Calculated properties

a-InGaZnO4, O atom (bonded to 1 In, 1 Ga and 1 Zn; 3.17 Å from the defect) at an O vacancy (charge 0; the missing O was bonded to 1 In and 3 Zn; nearest metals In at 1.6 Å, Zn at 1.8 Å, Zn at 2.2 Å, Zn at 2.6 Å and In at 3.2 Å)
functional: DFT (r2SCAN)
remark: such values missed their lab check; a learned potential made the glass
¹⁷O quadrupole coupling constant (C_Q): 3.98 MHz
η (EFG): 0.81